Simulation summary

WS2, S knock-on, polytype 2H, knock-on atom with 3 bonds to W, 150-atom box at 0 K, r2SCAN+rVV10 cell parameters, knock-on direction roughly 3° from [000-1] and 128° away from heading toward a bonded neighbor, W atom 4.7 Å ahead lying 0.2 Å off the launch axis by r²SCAN molecular dynamics (remark: not checked against measurements; not every stronger kick left damage; from the kinematics of one head-on collision with a free atom) => threshold H ion energy for any lasting displacement damage 73.5 eV, threshold He ion energy for any lasting displacement damage 22.0 eV, threshold B ion energy for any lasting displacement damage 11.5 eV, threshold F ion energy for any lasting displacement damage 9.30 eV, threshold Ar ion energy for any lasting displacement damage 8.80 eV, threshold As ion energy for any lasting displacement damage 10.4 eV
Sb2Te3, Sb knock-on, tetradymite structure, PKA bonded to 6 Te, 140-atom supercell at 0 K, r2SCAN+rVV10 lattice, recoil along [-1 0.39 0.61 0.14], 19° from the nearest bond direction, impact parameter 1.0 Å with the Te atom 2.8 Å ahead by r²SCAN molecular dynamics (remark: not checked against measurements; the damage lies in a narrow window, as a stronger kick left none; from the kinematics of one head-on collision with a free atom) => threshold H ion energy for any lasting displacement damage 605 eV, threshold He ion energy for any lasting displacement damage 160 eV, threshold B ion energy for any lasting displacement damage 65.8 eV, threshold F ion energy for any lasting displacement damage 42.2 eV, threshold Ar ion energy for any lasting displacement damage 26.5 eV, threshold As ion energy for any lasting displacement damage 20.9 eV